tetragonal ZnLa8 (I4/mmm) was studied in MACE-MPA-0 (machine-learned potential), where its E_form equals -0.01 eV per atom.

A neutral O interstitial in CrNbCN (P4/mmm) (32-atom cell) was studied in HSE06, where its density of states within about 0.4 eV of the Fermi energy equals 0.200 states/eV per atom, its spin polarization ratio near the Fermi energy equals -0.12 %, its net magnetic moment of the simulation cell (spin only) equals 0.305 Bohr magnetons and its maximum site-projected spin moment equals 2.673 Bohr magnetons.